Calculated properties

We ran r2SCAN on hydrogen interstitial near the interface between orthorhombic Hf0.5Zr0.5O2(100) and amorphous SiO2 (2.7 Å from interface 2 in a-SiO2, bonded to 1 O for q = +1 and to 1 Si + 1 Zr for q = -1) (remark: one site in one model; its depth differs with its charge; the same calculation in HSE06 missed its lab check) and found that its transition level above valence band of orthorhombic Hf0.5Zr0.5O2 (+1/-1) is 3.70 eV.